First-principles data

Within SevenNet-0 (machine-learned potential), Co4MoTi5 in P4/mmm (+1.5% biaxial strain in the (001) plane) is found to have a mean atomic volume of 13.8 Å³ per atom.
Within PBEsol, Ni2CoTiGe2 in P4mm (remark: doubtful: the cell is unstable against strain in DFT) is found to have a bulk modulus of 164 GPa.
Within PBEsol+SOC, ZnFeMnW in F-43m is found to have a magnetization M of 0.21 μB per atom.
Al5Co4Fe in P4/mmm was studied in PET-OMat-S (machine-learned potential), where its mean atomic volume equals 11.6 Å³ per atom.
IrMo2O6 in P-3m1 (at 2.5 GPa) was studied in OFR2 (remark: not the ground state), where its mean density of states in a window of roughly ±0.2 eV centred on E_F equals 0.221 states/eV per atom, its spin polarization near the Fermi level equals -29.03 % and its largest local magnetic moment (spin contribution) equals 1.714 μ_B.
MnGeN2 (manganese germanium nitride) in R-3m was studied in PBEsol (remark: not the ground state), where its mean atomic volume equals 10.4 Å³ per atom.
Within PBEsol, Sn4SeS3 in Pm is found to have a mean atomic volume of 23.8 Å³ per atom.
Ni3V4 in P6/mmm was studied in r2SCAN, where its formation energy from the elements equals -0.19 eV per atom.